{"formula": "BaSbSe2F", "sg": "P2_1/c", "case": "Na on the Ba site (NaBa), 1 in every 8 substituted", "xc": "r2SCAN+D3(BJ)", "lattice parameter a [Å]": 14.33, "length of lattice vector b [Å]": 6.200, "c [Å]": 6.134, "average bond length at the dopant site (4 nearest neighbors) [Å]": 2.403, "lattice volume change on a per-atom basis [%]": -1.452}
{"formula": "CdZn4SeTe4", "sg": "Cm", "case": "Sb on the Cd site (SbCd), 1 in every 5 substituted", "xc": "DFT (r2SCAN)", "lattice parameter a [Å]": 7.553, "length of lattice vector b [Å]": 21.48, "c [Å]": 4.341, "average bond length at the dopant site (4 nearest neighbors) [Å]": 2.978, "lattice volume change on a per-atom basis [%]": 0.934}
{"formula": "TiMo3S7Se", "sg": "Pm", "case": "Te substituting for S (site 6 of 7), 1 in 28", "xc": "r2SCAN+D3(BJ)", "lattice parameter a [Å]": 5.614, "length of lattice vector b [Å]": 3.220, "c [Å]": 12.47, "average bond length at the dopant site (3 nearest neighbors) [Å]": 2.731, "lattice volume change on a per-atom basis [%]": 2.079}
{"formula": "MoPt4Ni3", "sg": "C2/m", "xc": "DFT (r2SCAN)", "lattice parameter a [Å]": 5.406, "length of lattice vector b [Å]": 5.418, "c [Å]": 7.936}
{"formula": "chalcopyrite zinc silicon nitride", "case": "Al on the Zn site (AlZn), 1 in every 8 substituted", "xc": "DFT (r2SCAN)", "lattice parameter a [Å]": 4.437, "c [Å]": 8.301, "average bond length at the dopant site (4 nearest neighbors) [Å]": 1.944, "lattice volume change on a per-atom basis [%]": -0.132}
{"formula": "GaPSe3Te", "sg": "P1", "case": "Si on the Ga site (SiGa), 1 in every 6 substituted", "xc": "DFT (r2SCAN)", "lattice parameter a [Å]": 5.939, "length of lattice vector b [Å]": 6.112, "c [Å]": 6.249, "average bond length at the dopant site (4 nearest neighbors) [Å]": 2.355, "lattice volume change on a per-atom basis [%]": -0.605}
{"formula": "TiSi6C7", "sg": "Imm2", "case": "B on the C site (BC) (site 2 of 4), 14.3% B doping", "xc": "DFT (r2SCAN)", "lattice parameter a [Å]": 3.091, "length of lattice vector b [Å]": 22.14, "c [Å]": 4.526, "average bond length at the dopant site (4 nearest neighbors) [Å]": 2.021, "lattice volume change on a per-atom basis [%]": 3.258}
{"formula": "Heusler MnFe2Al", "sg": "Fm-3m", "case": "Ni on the Mn site (NiMn), 1 in every 8 substituted", "xc": "DFT (PBEsol)", "remark": "not the ground state", "lattice parameter a [Å]": 5.597, "average bond length at the dopant site (8 nearest neighbors) [Å]": 2.422, "lattice volume change on a per-atom basis [%]": -0.193}